added helium atom in amorphous Ti42Si8N50, mean over cells, most stable site half filled in equilibrium with ideal He gas by r2SCAN (remark: not checked against measurements; a cell of the glass isn't fully settled; a most stable site has a host atom moved to another place, and a lower one may have been missed; a learned potential made the glass) => log₁₀(p/bar) of the gas at 25 °C 14.0, log₁₀(p/bar) of the gas at 100 °C 12.3, log₁₀(p/bar) of the gas at 400 °C 9.2
diamond(111), with one H on each top C atom, C atom (in C3H9Si; bonded to 3 H and Si; one of 3 alike) of the adsorbed product of the step C-H* + SiMe3(NMe2) → C-SiMe3* + HNMe2, coverage 1.14 per nm² by HSE06 ΔSCF on r2SCAN+rVV10 geometries (remark: not checked against measurements; the product may have lower forms) => C 1s BE shift referenced to C attached to 3 H and one Si in TMSDMA vapor -1.34 eV
(0001)-oriented wurtzite-type Al0.75Y0.25N between Zr-terminated ZrB2(0001) electrodes at zero bias, t = 8 cation layers, ordered zigzag chains of minority cations, ZrB2 (AlB2 type) strained to film, monodomain, abrupt interfaces by PBEsol with a finer k-mesh on r2SCAN+rVV10 geometries (remark: the same calculation in HSE06 missed its lab check; the electrode is strained by up to 5.6%; carriers spilled into the film in r2SCAN+rVV10, so barriers and fields reflect a pinned band edge, not the interface) => n-type Schottky barrier with polarisation pointing away from the interface -0.70 eV, electron Schottky barrier height with polarization pointing toward the interface 1.19 eV, hole injection barrier at the electrode from which the polarization points away 3.41 eV, hole injection barrier at the electrode to which the polarization points 1.52 eV
TS of Sc–N bond cleavage by OH⁻ in water, for the ScCl2(H2O)–NHSc(OH)2(H2O) cluster model of ScN, 3 further explicit waters, etchant at 1 mol/L, hydrolysis; at this point: Sc-N breaks and H transfer by B3LYP-D4/C-PCM => d(Sc–N) for the bond to the leaving group 2.629 Å, imaginary-mode frequency ν_i (magnitude) 1065 cm^-1
amorphous indium-zinc oxide (2:1 In:Zn), Zn atom (bonded to 4 O at 1.90 to 2.09 Å) (the higher in coupling of 2 such), quenched sample no. 7, free of defects by r2SCAN with semicore states (remark: such values missed their lab check; a learned potential made the glass) => ⁶⁷Zn quadrupolar coupling constant C_Q -21.7 MHz
the reaction Al(CH2CHCH2)(CH3)2* → Al(CH3)2* + CH2CHCH2* on Al-terminated NiAl(100) by r2SCAN+rVV10//rev-vdW-DF2 (remark: this method puts whole depositions too far uphill) => energy change of the surface reaction, each species adsorbed on its own -0.63 eV
amorphous 1:4:1 indium-gallium-zinc oxide, O atom (bonded to 1 In, 1 Ga and 1 Zn; 3.79 Å from the defect) at an O vacancy (charge +2; the missing O was bonded to 2 Ga and 1 Zn; nearest metals Ga at 1.9 Å, Zn at 2.1 Å, Ga at 2.6 Å, Ga at 3.4 Å and Ga at 3.4 Å) by r2SCAN (remark: not checked against measurements; a learned potential made the glass; includes a lasting rearrangement of the glass; without the cell's charged background, about 0.2 eV higher per unit of positive charge; with the core hole its sign may differ) => O 1s BE shift (initial state only) vs. mean O BE of the defect-free film 0.04 eV, initial-state O 1s core-level binding energy shift relative to the same atom in the defect-free structure 0.05 eV
gaseous SiH3OO, name: silylperoxyl radical by G0W0@ωB97X-D3(BJ)//ωB97X-D3(BJ) (remark: not checked against measurements) => ionisation energy of occupied level 1, counted from the highest, degenerate levels grouped 10.8 eV, ionisation energy of occupied level 2, counted from the highest, degenerate levels grouped 11.4 eV, ionisation energy of occupied level 3, counted from the highest, degenerate levels grouped 11.7 eV, ionisation energy of occupied level 4, counted from the highest, degenerate levels grouped 13.1 eV, ionisation energy of occupied level 5, counted from the highest, degenerate levels grouped 13.5 eV, ionisation energy of occupied level 6, counted from the highest, degenerate levels grouped 13.6 eV